DFT results

Task: estimate the LAK on r2SCAN geometries result for an In atom (bonded to 6 O; 3.66 Å from the defect) at an O vacancy (charge +2; the missing O was bonded to 2 In, 1 Ga and 1 Zn; nearest metals Zn at 1.9 Å, In at 2.3 Å, In at 2.5 Å, Ga at 2.5 Å and Ga at 3.6 Å) in amorphous In-Ga-Zn-O (In:Ga:Zn = 10:1:1) (remark: such values missed their lab check, which had only other elements; a learned potential made the glass).
Answer: ¹¹⁵In NMR quadrupolar coupling parameter C_Q -183 MHz

Q: What does r2SCAN with semicore states give for an In atom (bonded to 5 O at 2.07 to 2.18 Å) in amorphous In-Ga-Zn-O (In:Ga:Zn = 2:1:1) (non-defective cell, melt-quench realization 2) (remark: such values missed their lab check, which had only other elements; a learned potential made the glass)?
A: The ¹¹⁵In NMR quadrupolar coupling parameter C_Q is 153 MHz.

Q: What does LAK on r2SCAN geometries give for an In atom (bonded to 5 O; to 6 O without the defect; 2.79 Å from the defect) at interstitial H (charge +1; as a hydroxyl; nearest metals Ga at 2.4 Å, In at 2.7 Å, Ga at 2.8 Å, In at 2.8 Å and In at 2.8 Å) in amorphous In-Ga-Zn-O (In:Ga:Zn = 4:2:3) (remark: such values missed their lab check, which had only other elements; a learned potential made the glass)?
A: The ¹¹⁵In NMR quadrupolar coupling parameter C_Q is -305 MHz.

Q: What does LAK on r2SCAN geometries give for an In atom (bonded to 6 O; 3.29 Å from the defect) at interstitial H (charge -1; as H on metal; nearest metals Zn at 1.7 Å, In at 2.0 Å, Zn at 2.7 Å, In at 2.8 Å and In at 3.2 Å) in amorphous ternary oxide containing indium and zinc in a mole ratio of 2 to 1 (remark: such values missed their lab check, which had only other elements; a learned potential made the glass; usually not the lowest form at this charge)?
A: The ¹¹⁵In NMR quadrupolar coupling parameter C_Q is 111 MHz.

Q: What does DFT-r2SCAN give for an In atom (bonded to 6 O; 2.72 Å from the defect) at an O vacancy holding two H (charge +2; as one H on metal and a hydroxyl; the missing O was bonded to 1 In and 2 Ga; nearest metals In at 1.8 Å, Ga at 1.8 Å, Ga at 2.7 Å, Ga at 2.9 Å and Ga at 3.5 Å) in amorphous ternary oxide containing indium and gallium in a mole ratio of 3 to 1 (remark: such values missed their lab check, which had only other elements; a learned potential made the glass)?
A: The ¹¹⁵In NMR quadrupolar coupling parameter C_Q is 201 MHz and the electric field gradient asymmetry parameter is 0.60.

Task: estimate the LAK on r2SCAN geometries result for an In atom (bonded to 5 O at 2.06 to 2.43 Å) in low-density non-crystalline InGaZnO$_4$ (mass density 5.53 g/cm³) (non-defective cell, melt-quench realization 6) (remark: such values missed their lab check, which had only other elements; a learned potential made the glass).
Answer: ¹¹⁵In NMR quadrupolar coupling parameter C_Q -248 MHz

Q: What does LAK on r2SCAN geometries give for an In atom (with a share of the trapped electrons; neighbours O at 2.16, 2.18, 2.24 and 2.43 Å; nearest metal Zn at 2.60 Å; 5.08 Å from the defect) at interstitial H (charge -1; as a hydroxyl; nearest metals Zn at 2.4 Å, Ga at 2.4 Å, Zn at 2.6 Å, Ga at 2.9 Å and Zn at 3.2 Å) in amorphous In-Ga-Zn oxide (In:Ga:Zn = 1:3:6) (remark: such values missed their lab check, which had only other elements; a learned potential made the glass; it may ionize in a larger cell; metals trap two of the electrons, and in HSE06 such forms are almost never as stable as charge +1)?
A: The ¹¹⁵In NMR quadrupolar coupling parameter C_Q is -407 MHz and the electric field gradient asymmetry parameter is 0.07.

Q: What does DFT-r2SCAN give for an In atom (bonded to 6 O at 2.14 to 2.29 Å) in amorphous ternary oxide containing indium and zinc in a mole ratio of 5 to 1 (non-defective cell, melt-quench realization 1) (remark: such values missed their lab check, which had only other elements; a learned potential made the glass)?
A: The ¹¹⁵In NMR quadrupolar coupling parameter C_Q is 211 MHz and the electric field gradient asymmetry parameter is 0.64.

Q: What does HSE06 on r2SCAN geometries give for an In atom (bonded to 5 O at 2.06 to 2.53 Å) in amorphous In-Ga-Zn oxide (In:Ga:Zn = 1:1:4) (defect-free, quenched sample 4) (remark: such values missed their lab check, which had only other elements; a learned potential made the glass)?
A: The ¹¹⁵In NMR quadrupolar coupling parameter C_Q is 220 MHz.

Q: What does LAK on r2SCAN geometries give for an In atom (bonded to 6 O at 2.02 to 2.64 Å) in amorphous In-Ga-Zn oxide (In:Ga:Zn = 1:1:2) (defect-free, quenched sample 5) (remark: such values missed their lab check, which had only other elements; a learned potential made the glass)?
A: The ¹¹⁵In NMR quadrupolar coupling parameter C_Q is -288 MHz.

Task: estimate the DFT-r2SCAN result for an In atom (bonded to 6 O at 2.14 to 2.30 Å) in amorphous In-Ga-Zn-O (In:Ga:Zn = 2:2:1) (non-defective cell, melt-quench realization 1) (remark: such values missed their lab check, which had only other elements; a learned potential made the glass).
Answer: ¹¹⁵In NMR quadrupolar coupling parameter C_Q 137 MHz and electric field gradient asymmetry parameter 0.83

Q: What does LAK on r2SCAN geometries give for an In atom (bonded to 5 O at 2.09 to 2.20 Å) in amorphous In-Ga-Zn oxide (In:Ga:Zn = 5:1:6) (defect-free, quenched sample 1) (remark: such values missed their lab check, which had only other elements; a learned potential made the glass)?
A: The ¹¹⁵In NMR quadrupolar coupling parameter C_Q is 364 MHz.

Task: estimate the HSE06 on r2SCAN geometries result for an In atom (bonded to 4 O; to 6 O without the defect; 2.65 Å from the defect) at an O vacancy (charge +2; the missing O was bonded to 2 In and 2 Zn; nearest metals In at 2.1 Å, Zn at 2.6 Å, Zn at 2.6 Å, In at 2.7 Å and Zn at 3.2 Å) in amorphous In-Zn oxide (In:Zn = 1:3) (remark: such values missed their lab check, which had only other elements; a learned potential made the glass; includes a lasting rearrangement of the glass).
Answer: ¹¹⁵In NMR quadrupolar coupling parameter C_Q 142 MHz

Task: estimate the DFT-r2SCAN result for an In atom (bonded to 5 O; 3.68 Å from the defect) at an O vacancy holding two H (charge 0; as two H on metals; the missing O was bonded to 4 In; nearest metals In at 1.9 Å, In at 2.2 Å, In at 2.4 Å, In at 2.4 Å and Ga at 3.4 Å) in amorphous In-Ga-Zn-O (In:Ga:Zn = 3:1:2) (remark: such values missed their lab check, which had only other elements; a learned potential made the glass).
Answer: ¹¹⁵In NMR quadrupolar coupling parameter C_Q -85 MHz and electric field gradient asymmetry parameter 0.52

Q: What does HSE06 on r2SCAN geometries give for an In atom (with a share of the trapped electrons; neighbours O at 2.14, 2.23 and 2.27 Å; nearest metal In at 2.88 Å; 3.55 Å from the defect) at interstitial H (charge -1; as a hydroxyl; nearest metals Zn at 2.2 Å, In at 2.4 Å, In at 2.6 Å, Ga at 2.7 Å and Zn at 3.2 Å) in amorphous In-Ga-Zn-O (In:Ga:Zn = 4:1:1) (remark: such values missed their lab check, which had only other elements; a learned potential made the glass; the structure isn't a minimum in HSE06; metals trap two of the electrons, and in HSE06 such forms are almost never as stable as charge +1; includes a lasting rearrangement of the glass)?
A: The ¹¹⁵In NMR quadrupolar coupling parameter C_Q is -273 MHz and the electric field gradient asymmetry parameter is 0.50.

Task: estimate the HSE06 on r2SCAN geometries result for an In atom (bonded to 5 O; to 4 O without the defect; 3.46 Å from the defect) at interstitial H (charge -1; as H on metal; nearest metals In at 1.9 Å, In at 2.0 Å, In at 2.4 Å, Ga at 2.7 Å and Ga at 3.2 Å) in amorphous In-Ga oxide (In:Ga = 2:1) (remark: such values missed their lab check, which had only other elements; a learned potential made the glass; usually not the lowest form at this charge).
Answer: ¹¹⁵In NMR quadrupolar coupling parameter C_Q -270 MHz

Task: estimate the HSE06 on r2SCAN geometries result for an In atom (bonded to 5 O; 3.14 Å from the defect) at interstitial H (charge -1; as a hydroxyl; nearest metals Zn at 2.6 Å, In at 2.8 Å, In at 2.9 Å, In at 3.1 Å and In at 3.1 Å) in amorphous In-Ga-Zn-O (In:Ga:Zn = 5:1:3) (remark: such values missed their lab check, which had only other elements; a learned potential made the glass; metals trap two of the electrons, and in HSE06 such forms are almost never as stable as charge +1; includes a lasting rearrangement of the glass).
Answer: ¹¹⁵In NMR quadrupolar coupling parameter C_Q -197 MHz

Q: What does HSE06 on r2SCAN geometries give for an In atom (neighbours O at 2.05, 2.09, 2.14, 2.18 and 2.32 Å; nearest metal Zn at 2.99 Å; 2.54 Å from the defect) at an O vacancy (charge +2; the missing O was bonded to 3 In and 1 Zn; nearest metals Zn at 2.1 Å, In at 2.2 Å, In at 2.5 Å, In at 2.7 Å and Zn at 3.4 Å) in amorphous ternary oxide containing indium and zinc in a mole ratio of 1 to 1 (remark: such values missed their lab check, which had only other elements; a learned potential made the glass)?
A: The ¹¹⁵In NMR quadrupolar coupling parameter C_Q is -276 MHz and the electric field gradient asymmetry parameter is 0.70.

Q: What does LAK on r2SCAN geometries give for an In atom (bonded to 6 O at 2.13 to 2.24 Å) in amorphous In-Ga-Zn-O (In:Ga:Zn = 1:3:2) (non-defective cell, melt-quench realization 4) (remark: such values missed their lab check, which had only other elements; a learned potential made the glass; the sign means little, as η is near 1)?
A: The ¹¹⁵In NMR quadrupolar coupling parameter C_Q is 142 MHz.

Task: estimate the HSE06 on r2SCAN geometries result for an In atom (with a share of the trapped electrons; neighbours O at 2.08, 2.10 and 2.10 Å; nearest metal In at 2.83 Å; 3.16 Å from the defect) at an O vacancy holding one H (charge -1; as H on metal; the missing O was bonded to 2 In and 1 Ga; nearest metals Ga at 1.7 Å, In at 2.3 Å, In at 2.4 Å, Ga at 3.1 Å and In at 3.2 Å) in amorphous In-Ga oxide (In:Ga = 1:1) (remark: such values missed their lab check, which had only other elements; a learned potential made the glass; metals trap two of the electrons, and in HSE06 such forms are almost never as stable as charge +1).
Answer: ¹¹⁵In NMR quadrupolar coupling parameter C_Q 340 MHz and electric field gradient asymmetry parameter 0.26

Q: What does LAK on r2SCAN geometries give for an In atom (bonded to 5 O; to 6 O without the defect; 2.66 Å from the defect) at an O vacancy (charge +2; the missing O was bonded to 4 In; nearest metals In at 2.2 Å, In at 2.3 Å, In at 2.3 Å, In at 2.7 Å and In at 3.6 Å) in a-In$_2$O$_3$ (remark: such values missed their lab check, which had only other elements; a learned potential made the glass; includes a lasting rearrangement of the glass)?
A: The ¹¹⁵In NMR quadrupolar coupling parameter C_Q is 345 MHz.

Task: estimate the HSE06 on r2SCAN geometries result for an In atom (bonded to 5 O; to 6 O without the defect; 3.66 Å from the defect) at interstitial H (charge +1; as a hydroxyl; nearest metals Ga at 2.5 Å, In at 2.6 Å, In at 2.6 Å, In at 2.9 Å and In at 2.9 Å) in amorphous ternary oxide containing indium and gallium in a mole ratio of 1 to 2 (remark: such values missed their lab check, which had only other elements; a learned potential made the glass; includes a lasting rearrangement of the glass).
Answer: ¹¹⁵In NMR quadrupolar coupling parameter C_Q -406 MHz